gaseous Ga(acac)2 (name: bis(acetylacetonato)gallium) was studied in binary-encounter-Bethe (BEB) theory on G0W0 levels//ωB97X-D3(BJ) (remark: not checked against measurements), where its total electron-impact ionization cross section Q_ion(8 eV) equals 0.677 Å², its total electron-impact ionization cross section Q_ion(10 eV) equals 1.33 Å², its total electron-impact ionization cross section Q_ion(12 eV) equals 2.45 Å², its total electron-impact ionization cross section Q_ion(15 eV) equals 5.41 Å², its total electron-impact ionization cross section Q_ion(20 eV) equals 12.4 Å² and its total electron-impact ionization cross section Q_ion(30 eV) equals 23.0 Å².
gaseous VCpF (name: (cyclopentadienyl)fluorovanadium) was studied in binary-encounter-Bethe (BEB) theory on Hartree-Fock orbitals with an ωB97M-V threshold (remark: not checked against measurements), where its total electron-impact ionization cross section Q_ion(8 eV) equals 0.0289 Å², its total electron-impact ionization cross section Q_ion(10 eV) equals 0.262 Å², its total electron-impact ionization cross section Q_ion(12 eV) equals 0.989 Å², its total electron-impact ionization cross section Q_ion(15 eV) equals 2.08 Å², its total electron-impact ionization cross section Q_ion(20 eV) equals 4.85 Å² and its total electron-impact ionization cross section Q_ion(30 eV) equals 9.25 Å².
gaseous Bi(SH) (name: (sulfanyl)bismuth) was studied in binary-encounter-Bethe (BEB) theory on G0W0 levels//ωB97X-D3(BJ) (remark: not checked against measurements), where its total electron-impact ionization cross section Q_ion(8 eV) equals 0.0330 Å², its total electron-impact ionization cross section Q_ion(10 eV) equals 0.732 Å², its total electron-impact ionization cross section Q_ion(12 eV) equals 2.00 Å², its total electron-impact ionization cross section Q_ion(15 eV) equals 3.85 Å², its total electron-impact ionization cross section Q_ion(20 eV) equals 6.24 Å² and its total electron-impact ionization cross section Q_ion(30 eV) equals 8.89 Å².
gaseous Ge(Me-amd)2 (name: bis(N,N'-dimethylacetamidinato)germanium) was studied in binary-encounter-Bethe (BEB) theory on Hartree-Fock orbitals with an ωB97M-V threshold (remark: not checked against measurements), where its total electron-impact ionization cross section Q_ion(8 eV) equals 0.273 Å², its total electron-impact ionization cross section Q_ion(10 eV) equals 1.43 Å², its total electron-impact ionization cross section Q_ion(12 eV) equals 2.79 Å², its total electron-impact ionization cross section Q_ion(15 eV) equals 5.42 Å², its total electron-impact ionization cross section Q_ion(20 eV) equals 11.9 Å² and its total electron-impact ionization cross section Q_ion(30 eV) equals 21.9 Å².